Computed values

formula	symmetry	theory	absorption cross section per unit volume of a small sphere in water from 400 to 700 nm [μm²/μm³]	absorption cross section per unit volume of a small sphere in water from 700 to 1350 nm [μm²/μm³]
FeRuIrGa	F-43m	r2SCAN	8.6	4.7
Zr3TaN4	R-3m	r2SCAN	46	0.73
SrCu2Al	R3m	r2SCAN	41	4.9
ZrIrPdCu	Pmmm	r2SCAN	7.0	1.8
Pt15Zn4Sb	P4/mmm	r2SCAN	12	3.8
ScPtAu2	I4/mmm	r2SCAN	9.5	5.7
Ti4N	Cmmm	r2SCAN	13	4.5
Sr2GeSi2	C2/m	r2SCAN	15	6.3